Calculated properties

the reaction MoI* + H* → Mo* + HI* on Mo/Si-terminated tetragonal MoSi2(110)
functional: harmonic transition-state theory on RPBE//rev-vdW-DF2
remark: no saddle, and the path may rise further
common logarithm of the rate constant of the forward reaction in s⁻¹ per site, at 200 °C and unit coverages: -5.5
common logarithm of the rate constant of the forward reaction in s⁻¹ per site, at 300 °C and unit coverages: -2.3
common logarithm of the rate constant of the forward reaction in s⁻¹ per site, at 400 °C and unit coverages: 0.0
lg(k_rev/s⁻¹) at 300 °C, site-normalised, unit coverages: 12.6

the reaction Rh(cod)(Cp)* → Rh(cyclo[CCH2CH2CHCHCH2CH2CH])(Cp)* + H* on Rh(211) precovered with 7.9 O per nm², 1.78 nm² cell, cod: 1,5-cyclooctadiene
functional: harmonic transition-state theory on RPBE//rev-vdW-DF2
remark: the surface itself rearranges; the layer rearranges into a higher form than its reference, and a lower one may exist; an adsorbate's ring lies on the surface, and has nearly left its metal; the barrier may be too high, as the path starts above the reactants' lowest state; may be too fast, as any rise to the separated fragments isn't counted; the reactant is unbound in this method, so this means little
log10(k1/s⁻¹), forward step, T = 200 °C: 8.6
log10(k1/s⁻¹), forward step, T = 300 °C: 9.4
log10(k1/s⁻¹), forward step, T = 400 °C: 10.1